r2SCAN+U run on FeGa2F9 [P-3m1] finished: crystal density = 3.71 g/cm³, decomposition energy ΔEd (compound minus competing phases) = 28 meV atom⁻¹
a learned potential, on a structure that the potential relaxed and DFT didn't run on K4Ru8P9 [C2/m] finished: equilibrium volume V0 from ML force field relaxation only (no DFT relaxation) = 19.31 Å3/atom, E_f (MLIP energy and geometry, not DFT-relaxed) = -0.531 eV/atom, MLIP energy above competing phases (MLIP-relaxed structure, no DFT relaxation) = 65 meV atom⁻¹
r2SCAN+rVV10 run on Gd7FeI12 [R-3] finished: atomic volume = 36.5 Å3/atom
DFT (r2SCAN) run on Bi3O4F [P2/c] finished: crystal density = 8.15 g/cm³, decomposition energy ΔEd (compound minus competing phases) = 13 meV atom⁻¹, cohesive energy of the solid = 3.90 eV/atom
DFT (r2SCAN) run on LuThIr [Pnma] finished: heat of formation = -0.72 eV/atom
r2SCAN+rVV10 run on Li9Mn2P4Cl [I4/m] finished: decomposition energy ΔEd (compound minus competing phases) = 43 meV atom⁻¹
DFT (r2SCAN) run on Rh2B [Pnma] finished: heat of formation = -0.23 eV/atom
r2SCAN+U run on Ba2HfMoO6 [P4/mmm] finished: heat of formation = -3.17 eV/atom
hybrid DFT (HSE06) run on LiPbCu2F7 [Cc] finished: highest magnetic moment on any atom = 0.82 μ_B, saturation magnetization = 0.00 T, energy advantage of parallel spin alignment over the best alternative arrangement = -6 meV per magnetic atom
r2SCAN+D4 run on PHCl8 [Cm] finished: heat of formation = -0.65 eV/atom
hybrid DFT (HSE06) run on half-Heusler LiCaAs finished: heat of formation = -1.07 eV/atom
r2SCAN+rVV10 run on double perovskite Ba2CaIrO6 finished: crystal density = 6.91 g/cm³, decomposition energy ΔEd (compound minus competing phases) = -97 meV atom⁻¹, cohesive energy of the solid = 5.59 eV/atom